Calculated properties

formula & space group & functional & result \\
\hline
MoBa$_3$NaO$_6$ & No. 15 & r²SCAN+U & field gradient Vzz (Na) -1.77 ×10²¹ V/m²; field gradient's asymmetry (Na) 0.27; quadrupole coupling size (Na) 4.44 MHz; highest NQR line (Na) 2.25 MHz; field gradient Vzz (Mo) 6.00 ×10²¹ V/m²; field gradient's asymmetry (Mo) 0.15 \\
Na2NbF7 & C2/c & DFT (r2SCAN) & field gradient Vzz (Na) -0.75 ×10²¹ V/m²; field gradient's asymmetry (Na) 0.96; quadrupole coupling size (Na) 1.89 MHz; highest NQR line (Na) 1.08 MHz; field gradient Vzz (Nb) -5.86 ×10²¹ V/m²; field gradient's asymmetry (Nb) 0.89 \\